First-principles data

monoclinic K4H2ClBr in No. 10, -3% (001) biaxial strain
functional: PBEsol
strain energy: 4.308 meV/atom
direction-averaged in-plane stress σip (positive for tension): -0.864 GPa

trigonal Al6P2AsSb3 in No. 156, +1.5% (11-20) biaxial strain
functional: PET-OMAD-S (machine-learned potential)
strain energy: 4.150 meV/atom
direction-averaged in-plane stress σip (positive for tension): 1.746 GPa

HfTiO4 in I41md, +3.6% uniaxial strain along [001]
functional: r2SCAN
strain energy: 17.24 meV/atom
uniaxial stress (+ tensile, − compressive): 13.02 GPa

tetragonal Mg2CuGaSe4 in No. 121, uniaxial ε_[110] = +2.4%, ε⊥ = 0
functional: PET-OMat-S (machine-learned potential)
strain energy: 3.673 meV/atom
uniaxial stress (+ tensile, − compressive): 1.927 GPa

zincblende GaN, +2% (110) biaxial strain
functional: optB88-vdW
strain energy: 10.87 meV/atom
direction-averaged in-plane stress σip (positive for tension): 7.338 GPa

rocksalt InAs, -2% (001) biaxial strain
functional: PET-OMat-S (machine-learned potential)
strain energy: 8.895 meV/atom
direction-averaged in-plane stress σip (positive for tension): -3.095 GPa

Al2NP in P3m1, +0.5% biaxial strain in the (0001) plane
functional: r2SCAN
strain energy: 0.487 meV/atom
direction-averaged in-plane stress σip (positive for tension): 1.128 GPa

GeAsSe in Pnna, +1.5% biaxial strain in the (001) plane
functional: r2SCAN+D3(BJ)
strain energy: 3.448 meV/atom
direction-averaged in-plane stress σip (positive for tension): 1.400 GPa

CsCl-type CoAl, applied [110]–[001] shear of +1.2%
functional: MEAM (force field)
strain energy: 0.731 meV/atom
τ_shear: 1.671 GPa

NaCdPO4 in I-4, +3% biaxial strain in the (100) plane
functional: PBEsol
strain energy: 5.817 meV/atom
direction-averaged in-plane stress σip (positive for tension): 1.992 GPa

rhombohedral GaAl3SbAs3 in No. 160, -3.6% [1-100] uniaxial strain
functional: LDA
strain energy: 10.45 meV/atom
uniaxial stress (+ tensile, − compressive): -3.862 GPa

monoclinic Mg3Pd6Ag2Au in No. 12, +1.6% (001) biaxial strain
functional: EAM (force field)
remark: doubtful: it relaxed to a cell whose proportions differ from the given one's by over 8%
strain energy: 4.468 meV/atom
direction-averaged in-plane stress σip (positive for tension): 2.553 GPa

Ruddlesden-Popper Sr2TiO4 in I4/mmm, +3% shear strain between [100] and [001]
functional: rigid-ion Morse (force field)
strain energy: 1.886 meV/atom
τ_shear: 1.461 GPa

Cs2ZrBr5I in I4mm, +1.6% biaxial strain in the (100) plane
functional: rev-vdW-DF2
strain energy: 1.576 meV/atom
direction-averaged in-plane stress σip (positive for tension): 0.414 GPa

SrYScTe4 in P2/m, +1.6% biaxial strain in the (001) plane
functional: r2SCAN
strain energy: 3.908 meV/atom
direction-averaged in-plane stress σip (positive for tension): 1.064 GPa

phenacite-type Ge3N4, applied [1-100]–[11-20] shear of +2.4%
functional: PBEsol
strain energy: 1.566 meV/atom
τ_shear: 1.693 GPa

chalcopyrite CdGeAs2 in I-42d, +3% uniaxial strain along [110]
functional: AM05
strain energy: 5.011 meV/atom
uniaxial stress (+ tensile, − compressive): 2.122 GPa

monoclinic Au2Ga2Te3Se in No. 5, -2.4% (001) biaxial strain
functional: PBEsol
strain energy: 7.693 meV/atom
direction-averaged in-plane stress σip (positive for tension): -1.825 GPa

trigonal CsTiO6I in No. 149, -1% (0001) biaxial strain
functional: PBEsol
strain energy: 2.236 meV/atom
direction-averaged in-plane stress σip (positive for tension): -2.084 GPa

zincblende InSb in No. 216, -1% [110] uniaxial strain
functional: r2SCAN
strain energy: 0.635 meV/atom
uniaxial stress (+ tensile, − compressive): -0.595 GPa

MgAl2O4 spinel in No. 227, -1% (110) biaxial strain
functional: PET-OMAD-S (machine-learned potential)
strain energy: 2.293 meV/atom
direction-averaged in-plane stress σip (positive for tension): -3.854 GPa

h-BN in No. 194, applied [0001]–[1-100] shear of +4.5%
functional: rVV10
strain energy: 0.285 meV/atom
τ_shear: 0.217 GPa

wurtzite GaP in P63mc, -0.75% biaxial strain in the (10-10) plane
functional: LDA
strain energy: 1.389 meV/atom
direction-averaged in-plane stress σip (positive for tension): -1.512 GPa

Mg2LaHgP3 in P63/mmc, +1.2% uniaxial strain along [11-20]
functional: r2SCAN
strain energy: 0.913 meV/atom
uniaxial stress (+ tensile, − compressive): 1.110 GPa

orthorhombic ZrGeO4 in No. 65, +3% (001) biaxial strain
functional: MACE-MPA-0 (machine-learned potential)
strain energy: 18.73 meV/atom
direction-averaged in-plane stress σip (positive for tension): 8.326 GPa

orthorhombic Cs2TiSe3 in No. 63, -1% (010) biaxial strain
functional: PBEsol
strain energy: 0.929 meV/atom
direction-averaged in-plane stress σip (positive for tension): -0.449 GPa

CdZn3Te4 in R3m, +1.5% uniaxial strain along [11-20]
functional: PBEsol
strain energy: 1.130 meV/atom
uniaxial stress (+ tensile, − compressive): 0.816 GPa

tetragonal Ba2InO3F in No. 129, -1% (001) biaxial strain
functional: WC
strain energy: 1.711 meV/atom
direction-averaged in-plane stress σip (positive for tension): -1.738 GPa

rhombohedral NaLi2BiBr6 in No. 148, +1.5% (0001) biaxial strain
functional: r2SCAN
strain energy: 1.593 meV/atom
direction-averaged in-plane stress σip (positive for tension): 0.569 GPa

monoclinic SrTiO3 in No. 11, -1.5% [001] uniaxial strain
functional: PBEsol
strain energy: 0.696 meV/atom
uniaxial stress (+ tensile, − compressive): -0.894 GPa

tetragonal Cu4TiTe4 in No. 121, uniaxial ε_[110] = +1.5%, ε⊥ = 0
functional: LDA
strain energy: 1.772 meV/atom
uniaxial stress (+ tensile, − compressive): 1.642 GPa

orthorhombic Al3BP3As in No. 25, -0.5% (001) biaxial strain
functional: r2SCAN
strain energy: 0.491 meV/atom
direction-averaged in-plane stress σip (positive for tension): -0.832 GPa